Calculated properties

Within r²SCAN on HSE06 geometries, a gallium–nitrogen divacancy (V_Ga–V_N) in gallium mononitride (charge +2, spin 1, about Cs symmetry, nucleus: N with 3 Ga at 1.87 to 1.89 Å, 3.39 Å from the atom with the most spin) (remark: in a test radical the isotropic part was over 25% off the all-electron value) is found to have an isotropic ¹⁴N hyperfine coupling a of 15.5 MHz and an axial ¹⁴N hyperfine coupling b (A∥ = a + 2b) of 5.04 MHz. Within HSE06, B on Si's site next to C on N's site in beta-Si3N4 [P63/m] (charge -1, spin 1/2, on the N site with 3 Si at a mean 1.73 Å, about Cs symmetry, nucleus: N with 3 Si at 1.73 to 1.75 Å, 2.95 Å from the atom with the most spin, mean of 2 alike) is found to have an isotropic ¹⁴N hyperfine coupling a of 3.05 MHz, an axial ¹⁴N hyperfine coupling b (A∥ = a + 2b) of 0.74 MHz, a quadrupole coupling eQVzz/h of ¹⁴N of -2.32 MHz, a field-gradient asymmetry η of 0.07, a net spin on the atom (in its Voronoi cell) of 0.011 electrons and a net s spin on the atom (in its PAW sphere) of 0.001 electrons. C on N's site next to a vacancy of N in wurtzite AlN [P63mc] (charge +3, spin 1/2, about Cs symmetry, nucleus: N with 4 Al at 1.88 to 1.92 Å, 3.08 Å from the atom with the most spin, mean of 2 alike) was studied in PBEsol on HSE06 geometries, where its isotropic ¹⁴N hyperfine coupling a equals 4.12 MHz, its axial ¹⁴N hyperfine coupling b (A∥ = a + 2b) equals 3.92 MHz, its quadrupole coupling eQVzz/h of ¹⁴N equals 0.53 MHz and its net spin on the atom (in its Voronoi cell) equals 0.075 electrons. Within r²SCAN on HSE06 geometries, an iron substitutional on silicon (Fe_Si) in orthorhombic disilicon dinitride oxide [#36] (charge +1, spin 3/2, about C1 symmetry, nucleus: N with 2 Si at 1.75 to 1.76 Å and 1 Fe at 1.79 Å, 1.79 Å from the atom with the most spin) (remark: the ground state is unsure; in a test radical the isotropic part was over 25% off the all-electron value) is found to have an isotropic ¹⁴N hyperfine coupling a of 7.83 MHz and an axial ¹⁴N hyperfine coupling b (A∥ = a + 2b) of -2.64 MHz.